| formula | system | functional | remark | ¹⁷O quadrupole coupling constant (C_Q) [MHz] | electric field gradient asymmetry parameter |
|---|---|---|---|---|---|
| amorphous InGaZnO₄ cooled from the melt at 270 K/ps | O atom (neighbours Zn at 1.92 Å (which has 4 O), Ga at 1.99 Å (5 O), In at 2.05 Å (4 O), Zn at 2.14 Å (5 O); 1.76 Å from the defect) at an O vacancy (charge +2; the missing O was bonded to 2 In and 2 Zn; nearest metals Zn at 1.6 Å, Zn at 1.9 Å, In at 2.5 Å, In at 2.6 Å and Ga at 3.0 Å) | LAK on r2SCAN geometries | such values missed their lab check; a learned potential made the glass; includes a lasting rearrangement of the glass | -2.29 | 0.48 |